Calculated properties

When Sc3H2FBr3I3 [Cm, monoclinic] is calculated with rVV10 (remark: doubtful), the mean electron effective mass is 2.02 electron masses.

We ran BEEF-vdW on HfZr3C2N2 [Cmmm] and found that its density of states within about 0.2 eV of the Fermi level is 0.263 states/eV per atom.

We ran LDA on AuMoNb2 [Fm-3m, cubic] and found that its lowest optical phonon at the zone centre (negative if imaginary) is 123.0 cm⁻¹.

We ran HSE06 on Mg3N2 (magnesium nitride) [P63/mmc, hexagonal] (biaxially strained by -1.5% in the (0001) plane) and found that its lattice constant a is 3.402 Å, its lattice constant c is 12.15 Å, its density is 2.753 g/cm³, its mean distance to the nearest neighbour is 2.052 Å, its shortest distance from N to its first shell of neighbours is 1.964 Å and its longest distance from N to its first shell of neighbours is 2.189 Å. In the lab, unstrained Mg3N2 (Ia-3) shows a density of 2.712 g/cm³ (298 K).